Computed values

Task: estimate the r²SCAN on r²SCAN+rVV10 geometries result for a Si atom (bonded to 2 H, and to 3 Co of the surface; one of 2 alike) of intact adsorbed Si2H6 on bare Co(0001) (coverage 1.19 per nm²) (remark: partly dissociated, with a bond stretched by over 18%; at best metastable, as a reacted form is lower).
Answer: Bader atomic charge q(Si) in the electronic ground state 1.62 e, Bader charge on Si in the core-hole state, including the charge of the hole 0.44 e and Bader electrons gained by the adsorbate upon core-hole creation (overestimates the charge transfer) 1.54

Task: estimate the rev-vdW-DF2 on r²SCAN+rVV10 geometries result for the reaction Si-O + HCl → Si-Cl + H-O of one molecule with one Si-O bond in normal-density amorphous SiO2 generated by bond switching (scission of a representative 1.61 Å bond, with 4 O around the attacked silicon and 2 Si subtending 146° at the leaving oxygen) (remark: not checked against measurements; the glass is a bond-switching model).
Answer: energy of the pre-reaction complex relative to the gas-phase molecule and the bare glass 0.81 eV

Task: estimate the LAK ΔSCF on r²SCAN geometries result for a Ga atom (neighbours O at 1.82, 1.84, 1.85 and 1.87 Å; nearest metal Ga at 3.01 Å; 2.05 Å from the defect) at an O vacancy (charge +2; the missing O was bonded to 1 In and 2 Ga; nearest metals Ga at 2.0 Å, Ga at 2.1 Å, In at 2.2 Å, Ga at 3.3 Å and Ga at 3.5 Å) in amorphous indium gallium oxide with an atomic In:Ga ratio of 1:2 (remark: not checked against measurements; a learned potential made the glass; without the cell's charged background, about 0.2 eV higher per unit of positive charge).
Answer: Ga 2p binding energy relative to the average for gallium in the defect-free film 0.47 eV

Task: estimate the binary-encounter-Bethe (BEB) theory on G0W0 levels//ωB97X-D3(BJ) result for gaseous TiF3(NH3) (name: amminetrifluorotitanium) (remark: not checked against measurements).
Answer: 8 eV total electron ionisation (EI) cross-section 0.00829 Å², 10 eV total electron ionisation (EI) cross-section 0.0995 Å², 12 eV total electron ionisation (EI) cross-section 0.187 Å², 15 eV total electron ionisation (EI) cross-section 0.567 Å², 20 eV total electron ionisation (EI) cross-section 2.39 Å² and 30 eV total electron ionisation (EI) cross-section 5.43 Å²

Task: estimate the r²SCAN+rVV10 result for one Nb atom on a free-standing octahedral (1T) SnS2 monolayer missing one S atom from its upper face (deposited from above, final relaxed position).
Answer: QTAIM charge of Nb 1.20 e, Nb magnetic moment (Hirshfeld) 0.87 Bohr magnetons, total magnetization 1 Bohr magnetons, minimum Nb–S distance 2.35 Å and minimum Nb–Sn distance 2.71 Å

Task: estimate the transition-state theory with Eckart tunneling on ωB97M-V//ωB97X-D3(BJ) result for the vapor-phase ligand metathesis of MoO2Br2 with TiCl4 giving MoO2BrCl and TiBrCl3 (remark: not checked against measurements; a lower saddle may exist).
Answer: common logarithm of the limiting high-pressure reaction probability per collision at 100 °C -10.0, common logarithm of the limiting high-pressure reaction probability per collision at 200 °C -9.2, common logarithm of the limiting high-pressure reaction probability per collision at 300 °C -8.6 and common logarithm of the limiting high-pressure reaction probability per collision at 400 °C -8.2

Q: What does rev-vdW-DF2 give for the band of the bend of OH bonded to two Hf (the highest in wavenumber of 3 such; one mode per cell) at the reacting site before the step O-H* + SiMe3(NMe2) → O-SiMe3* + HNMe2 on amorphous HfO2 surface with 6.7 OH groups per nm² (lateral cell size 1.2 nm²) (remark: such values missed their lab check in r2SCAN+rVV10; one small patch, and a learned potential made the glass)?
A: The harm. freq. is 929 cm-1.

Q: What does r²SCAN+rVV10//rev-vdW-DF2 give for CH3OH on Ru(0001) + 3.1 Me-amd/nm² precoverage (1.59 nm² cell, Me-amd: N,N'-dimethylacetamidinate) (remark: the same calculation in rev-vdW-DF2 missed its lab check on clean surfaces; the clean surface's cell may differ in width; it binds differently on the clean surface)?
A: The shift in adsorption energy vs. the clean surface (positive if weaker) is 0.57 eV.

Q: What does LAK on r²SCAN geometries give for an O atom (bonded to 1 In, 1 Ga and 1 Zn; 2.79 Å from the defect) at an O vacancy (charge +2; the missing O was bonded to 4 In; nearest metals In at 2.3 Å, In at 2.4 Å, In at 2.5 Å, In at 2.6 Å and Ga at 3.5 Å) in a-InGaZnO (In:Ga:Zn = 3:1:2) (remark: such values missed their lab check; a learned potential made the glass)?
A: The ¹⁷O quadrupole coupling constant (C_Q) is 5.24 MHz.

Q: What does r²SCAN give for MgZnO2 (Pmc21) with In on 6.25% of the Mg sites (1.3×10²¹ cm⁻³) (ordered alloy, periodic array of neutral dopants, at the undoped r2SCAN lattice, no spin-orbit coupling) (remark: not checked against measurements)?
A: The impurity potential seen by electrons 1.26 eV from EC at a crystal momentum transfer of 0.74 Å⁻¹ (rms matrix element × V_cell) is 190 eV Å³.

Q: What does r²SCAN+rVV10//rev-vdW-DF2 give for Rh(100): cyclo[CCH2CH2CHCHCH2CH2CH]* → cyclo[CCH2CH2CHCHCH2CHCH]* + H* (remark: not checked against measurements)?
A: The ΔEr (each adsorbed species calculated separately) is -0.67 eV.

Task: estimate the r²SCAN result for V-doped 4H-SiC (P6₃mc, 1.3×10²¹ cm⁻³, 2.78% of C sites substituted) (periodic array of neutral dopants, hexagonal site beside 4 Si, at the undoped r2SCAN lattice, site symmetry m, no SOC) (remark: not checked against measurements; another form is close in energy, and other methods may prefer it).
Answer: centroid of the minority-spin V d resonance in the conduction band, measured from the valence band maximum 3.59 eV, E_min − E_VBM of the minority-spin V d level in the conduction band 2.88 eV, E_top of the minority-spin V d conduction-band level − E_VBM 4.57 eV, degree of filling of the minority-spin vanadium d impurity level lying in the conduction band 0.0 % and V weight of the minority-spin V d level in the CB 42 %

Task: estimate the r²SCAN+rVV10 result for the reaction Si-H* + AlH3(NMe3) → Si-AlH2(NMe3)* + H2 (ligand exchange on a hydrogen-ended surface) on H-saturated Si(100)-2×1 (two H per dimer, one on each Si) (periodic cell with a 1.18 nm² cross section).
Answer: H–H separation in the transition state (bond formed in the reaction) 0.95 Å, TS bond length of the new Al-Si bond 2.71 Å, saddle-point distance R(Si···H) of the bond broken in the reaction 2.05 Å, saddle-point distance R(Al···H) of the bond broken in the reaction 1.80 Å and lower limit on νi of the TS imaginary mode 660 cm-1

Q: What does RPBE on r²SCAN geometries give for the recoil ejection of MoH from the surface of H-modified Mo(110) (10.7 H nm⁻² added to the bare surface) (outward-normal kick to the whole MoH group incl. shared ligands, 10 Mo-Mo, 2 Mo-H and 2 H-Mo bonds to the surface, Mo 1.06 Å below the highest atom, 0.84 nm² cell, 0 K) (remark: the same calculation in r2SCAN missed its lab check on differences between elements' cohesive energies)?
A: The unrelaxed removal energy of neutral MoH (all atoms fixed) is 7.96 eV.

Task: estimate the G0W0@ωB97X-D3(BJ)//ωB97X-D3(BJ) result for gaseous Ir(EtCp)(C2H4)2 (name: (ethylcyclopentadienyl)bis(ethylene)iridium) (remark: not checked against measurements).
Answer: ionization energy of occupied level 25, counted from the highest, degenerate levels grouped 24.8 eV and ionization energy of occupied level 26, counted from the highest, degenerate levels grouped 27.3 eV

Task: estimate the HSE06 result for Si substituting for Ga near the a-SiO2/a-InGaZnO4 interface (6.2 Å from interface 2 in a-InGaZnO4, coordinated by 5 O) (remark: one site in one model).
Answer: integrated spin density in charge state +1 0.00 Bohr magnetons, nearest-neighbor distance of the Si atom, to O, charge state +1 1.676 Å and partial charge of the silicon atom from intrinsic atomic orbitals, charge state +1 1.70 e

Task: estimate the PBEsol result for wurtzite GaN with Zn on 16.7% of the cation sites and Si on 16.7% of the cation sites ((0001) film at -2% biaxial strain, one quasi-random Ga32Zn8Si8N48 cell, uniform polarization reversal through the layered hexagonal structure) (remark: the same calculation in r2SCAN+rVV10 missed its lab check; real films switch at far lower fields).
Answer: intrinsic Ec from the steepest slope of the path (forward) 52.3 MV/cm and theoretical intrinsic coercivity from the steepest slope of the polarization-reversal path, backward 54.1 MV/cm

Task: estimate the r²SCAN+rVV10 on rev-vdW-DF2 geometries result for an ordered monolayer of the carboxylic acid C13H23F3O2 (R-COOH → RCOO* + ½ H2, R = 12,12,12-trifluorododecyl) on bare (110)-oriented tungsten surface (molecules packed at 4.72 per nm², 1 to a cell) (remark: this kind of calculation missed its lab check; such changes were mostly too negative; a carboxylate has bent over, and binds through its carbon too).
Answer: work function shift ΔΦ on coating 0.15 eV

Q: What does r²SCAN on HSE06 geometries give for Ca on Al's site next to interstitial Cu in α-Al2O3 (space group R-3c) (charge +2, spin 1, about C1 symmetry, nucleus: Cu with 6 O at 1.87 to 1.92 Å and 1 Al at 2.27 Å, part of the defect and with the most spin) (remark: not checked against measurements)?
A: The nuclear quadrupole coupling constant e²qQ/h of ⁶³Cu is 12.4 MHz.

Task: estimate the RPBE//r²SCAN+rVV10 result for the reaction O-H* + Zr(OMe)4 → O-Zr(OMe)3* + MeOH (first ligand exchange) on hydroxylated monoclinic ZrO2(-111), with 4.5 bridging OH per nm² (1.33 nm² cell) (remark: not checked against measurements).
Answer: energy of the separated products relative to the separated reactants -1.09 eV, energy of the adsorbed products relative to the separated reactants, prior to desorption -1.01 eV and energy cost of releasing the product molecule from the surface into the gas phase -0.08 eV

Q: What does r²SCAN+rVV10//rev-vdW-DF2 give for CF3CHO adsorbed on Ir(111) precovered with 2.9 I per nm² (1.03 nm² cell) (remark: the same calculation in rev-vdW-DF2 missed its lab check on clean surfaces)?
A: The adsorption energy E_ads (negative = bound) is -1.51 eV and the shift in adsorption energy vs. the clean surface (positive if weaker) is -0.01 eV.

Q: What does r²SCAN on r²SCAN+rVV10 geometries give for an O atom (bonded to H and C, and to In of the surface; donating an H bond to O) of intact adsorbed HCOOH on hydroxylated (111) surface of bixbyite-type In2O3 with a bridging OH coverage of 3.4 nm⁻² (surface coverage 0.56 nm⁻²) (remark: at best metastable, as a reacted form is lower)?
A: The Bader atomic charge q(O) in the electronic ground state is -1.21 e, the Bader charge on O in the core-hole state, including the charge of the hole is -0.76 e and the Bader electrons gained by the adsorbate upon core-hole creation (overestimates the charge transfer) is 0.33.

Task: estimate the PBEsol on HSE06 geometries result for the Ga–Y complex (GaHf–YHf) in ordered Hf0.5Zr0.5O2 (space group Pc, no. 7) (polar orthorhombic phase, Hf and Zr in alternate (001) planes, charge -1, spin 1/2, about C1 symmetry, nucleus: Ga with 6 O at 1.95 to 2.10 Å, part of the defect, 1.95 Å from the atom with the most spin) (remark: a lower, rearranged state exists; the isotropic part lacks core polarization).
Answer: isotropic hyperfine parameter a(⁶⁹Ga) -85.3 MHz and ⁶⁹Ga anisotropic hyperfine parameter b (A∥ = a + 2b) -0.24 MHz

Q: What does RPBE give for Al3Sc (space group Pm-3m) (L12 structure, in shear on (001) along [110], other stresses relaxed)?
A: The true (Cauchy) shear stress when sheared by 21% is 9.60 GPa.

Q: What does PBEsol on HSE06 geometries give for Sr substituting for Al (SrAl) in AlN (+1 charge state, spin-1, near-Cs symmetry)?
A: The net spin magnetization summed over all Al sites is 0.03 electrons, the net spin magnetization summed over all N sites is 1.86 electrons and the net spin magnetization summed over all Sr sites is 0.11 electrons.

Q: What does HSE06 ΔSCF on r²SCAN+rVV10 geometries give for an O atom (in OH; bonded to H, and to C of the surface) of reacted atomic O (turned into OH (with H from the slab, on C)) on diamond(100)-(2×1), with one H on each dimer atom (coverage 0.99 per nm²) (remark: not checked against measurements; other products may be lower)?
A: The XPS chemical shift of O 1s vs. O bonded to 2 H in H2O(g) is -3.24 eV.

Task: estimate the r²SCAN result for the 14 O atoms (those within 4 Å of the defect) at an O vacancy (charge +2; the missing O was bonded to 2 Ga and 1 Zn; nearest metals Zn at 1.9 Å, Ga at 1.9 Å, Ga at 3.0 Å, Zn at 3.3 Å and Ga at 3.5 Å) in amorphous Ga-Zn oxide (Ga:Zn = 2:1) (remark: not checked against measurements; a learned potential made the glass; without the cell's charged background, about 0.2 eV higher per unit of positive charge).
Answer: initial-state contribution to the mean oxygen 1s binding-energy shift from the same atoms in the absence of the defect 0.26 eV

Q: What does HSE06 on r²SCAN geometries give for Fd-3m Si with [S_Si] = 1.5×10²¹ cm⁻³ (3.12% of lattice sites) (periodically repeated neutral dopants, lattice constants fixed at the undoped r2SCAN values, no SOC) (remark: not checked against measurements; its carriers are neither clearly free nor bound; the conduction band edge is ill-defined)?
A: The dopant-induced shift of the lowest CBM sublevel is -0.438 eV, the spectral weight of the lowest level of the split conduction band edge is 57 %, the energy shift on doping of the second-lowest component of the split conduction band minimum is 0.209 eV and the spectral weight of the second-lowest sublevel of the split CBM is 37 %.

Task: estimate the HSE06-D3(BJ) on r²SCAN+rVV10 geometries result for a bilayer of GaSe-type Ga2SSe (S-Ga-Ga-Se from the bottom) on H-MoTe2 midway between AbA BaaB and AbA CbbC stacking (sites lettered from the bottom, anions in capitals, strained to a common lattice) (remark: not checked against measurements; sensitive to the layer spacing, which this method didn't relax).
Answer: energy relative to AbA BaaB stacking 28.92 meV per unit cell

Q: What does HSE06 on r²SCAN geometries give for an O atom (bonded to 1 Ga and 3 Zn at 1.92 to 2.01 Å) in amorphous gallium zinc oxide with an atomic Ga:Zn ratio of 1:2 (undefected host, quenched structure no. 7) (remark: such values missed their lab check; a learned potential made the glass)?
A: The ¹⁷O quadrupole coupling constant (C_Q) is 1.97 MHz.

Q: What does rev-vdW-DF2 give for a 2-atom Mg cluster on monolayer 1T-PtSe2 (unreacted with the surface) (remark: the same calculation in r2SCAN+rVV10 missed its lab check)?
A: The relative energy of the upright or heaped isomer with respect to the flat-lying isomer is 0.41 eV.

Task: estimate the optB88-vdW//rev-vdW-DF2 result for CH3NCH adsorbed on Al-terminated D023-ZrAl3(110) (remark: the same calculation in rev-vdW-DF2 missed its lab check).
Answer: energy of formation from CH4(g), NH3(g) and H2(g) 1.52 eV